## CoPtCu (I4mm)
HSE06 hybrid DFT results
density of states within about 0.2 eV of the Fermi energy: 0.279 states/eV per atom
spin polarization near the Fermi level: -18.10 %
maximum local spin moment: 2.319 μ_B

## MnCo5 (P4/mmm), (101) surface, 7.1 Å film
r2SCAN meta-GGA results
density of states within about 0.2 eV of the Fermi energy: 0.907 states/eV per atom
spin polarization near the Fermi level: -60.34 %
maximum local spin moment: 3.469 μ_B

## TiRh$_5$Zn$_2$(100) surface (I4/mmm), 7.8 Å film
HSE06 hybrid DFT results
density of states within about 0.2 eV of the Fermi energy: 0.491 states/eV per atom

## GdAl2Si2 (P-3m1)
HSE06 hybrid DFT results
density of states within about 0.2 eV of the Fermi energy: 0.276 states/eV per atom
spin polarization near the Fermi level: 18.81 %
maximum local spin moment: 7.131 μ_B

## Hf2InC (R3m), (11-20) surface, 9.8 Å film
DFT (PBEsol) results
density of states within about 0.2 eV of the Fermi energy: 0.704 states/eV per atom

## SrFeN$_2$, thin film exposing the (110) face, about 9 Å thick (on the ordered crystal's own axes)
SOGGA results
density of states within about 0.2 eV of the Fermi energy: 0.636 states/eV per atom

## Ni$_3$AgSn$_2$Bi(010) surface (Cm), 10.4 Å film
DFT (PBEsol) results
density of states within about 0.2 eV of the Fermi energy: 0.660 states/eV per atom

## Ag$_5$Al$_3$(100) surface (C2/m), 4.6 Å film
TM results
density of states within about 0.2 eV of the Fermi energy: 0.382 states/eV per atom

## HfTe$_2$Cl$_2$ (C2/m)
WC results
density of states within about 0.2 eV of the Fermi energy: 0.197 states/eV per atom

## Ti2InN, (11-20) film, about 9 Å thick (on the ordered crystal's own axes), with Sc for the outermost In
r2SCAN meta-GGA results
density of states within about 0.2 eV of the Fermi energy: 0.573 states/eV per atom
spin polarization near the Fermi level: 5.42 %
maximum local spin moment: 0.746 μ_B

## V$_3$Mn$_2$Fe (P4/mmm)
r2SCAN meta-GGA results
remark: doubtful
density of states within about 0.2 eV of the Fermi energy: 0.506 states/eV per atom
spin polarization near the Fermi level: 20.27 %
maximum local spin moment: 2.868 μ_B

## Hf$_2$GaC(11$\bar{2}$0) surface (R$\bar{3}$m), 9.8 Å film
DFT (PBEsol) results
density of states within about 0.2 eV of the Fermi energy: 0.609 states/eV per atom

## AgAl$_6$ (R$\bar{3}$m)
r²SCAN+D3(BJ)-ATM results
density of states within about 0.2 eV of the Fermi energy: 0.332 states/eV per atom

## HfZrCSi(110) surface (P4/mmm), 12.5 Å film
MS-B86bl results
density of states within about 0.2 eV of the Fermi energy: 0.221 states/eV per atom

## V2PtSi2 (P4/mbm)
DFT (PBEsol) results
density of states within about 0.2 eV of the Fermi energy: 0.805 states/eV per atom
shear modulus (VRH average): 106.5 GPa
Young's modulus E in the Hill approximation: 272.8 GPa
C11: 362.0 GPa
C12: 173.0 GPa
C13: 153.8 GPa

## Mn$_2$Fe$_2$PdNi$_3$(110) surface (P4/mmm), 3.7 Å film
DFT (PBEsol) results
density of states within about 0.2 eV of the Fermi energy: 0.923 states/eV per atom
spin polarization near the Fermi level: -38.29 %
maximum local spin moment: 3.685 μ_B